Simulation summary

| Formula | Symmetry | Theory | Computed band gap [eV] | experimental value |
|---|---|---|---|---|
| monoclinic PdGeS3 | C2/m, #12 | DFT-HSE06 | 2.2 | - |
| tetragonal LaTcPO | P4/nmm, #129 | DFT-r2SCAN | 0.0 | - |
| monoclinic LiLuMgN2 | P2/m, #10 | DD-r2SCANH with spin-orbit coupling | 3.3 | - |
| orthorhombic Cs2B4O7 | Fdd2, #43 | DFT-HSE06 | 5.8 | - |
| rhombohedral KZn4As3 | R-3m, #166 | DFT-HSE06 | 0.7 | - |
| monoclinic CdP4 (cadmium tetraphosphide) | P21/c, #14 | DD-r2SCANH with spin-orbit coupling | 1.0 | optical gap 1.0 eV (monoclinic, polycrystal, 300 K, optical absorption edge) |
| LiCa3NbN4 | Pnna | r2SCANh | 3.4 | - |
| monoclinic LiBaLuS3 | C2/m, #12 | DD-r2SCANH with spin-orbit coupling | 3.2 | - |
| orthorhombic LiGeBr3 | Pna21, #33 | DFT-HSE06 | 3.6 | - |
| HfOBr2 | Immm | r2SCAN+rVV10 | 2.5 | - |
| monoclinic Na3AsO2S2 | Cm, #8 | r2SCAN+rVV10 | 3.4 | - |
| beta-Ga2O3 | C2/m | DD-r2SCANH with spin-orbit coupling | 5.5 | band gap 4.7 eV (approximate value) |
| rhombohedral CdCN2 (cadmium cyanamide) | R-3m, #166 | DFT-HSE06 | 3.6 | - |
| rhombohedral Na3AuTe2 | R-3c, #167 | DFT-HSE06 | 2.8 | - |
| tetragonal Sr4Sb2O | I4mm, #107 | r2SCAN+rVV10 | 1.3 | - |
| tetragonal SrTiCl6 | P42/m, #84 | r2SCAN+rVV10 | 2.4 | - |